HfO2(-111) (monoclinic, clean surface), F atom (bonded to Hf of the surface) of reacted XeF2 (split into Xe (on Hf) and 2 × F (on Hf)), adsorption density 0.76 nm⁻² by r2SCAN+rVV10 (remark: other products may be lower) → bond length F-Hf (to the surface) 1.90 Å, height above the adsorbate-free surface's top heavy atom 1.5 Å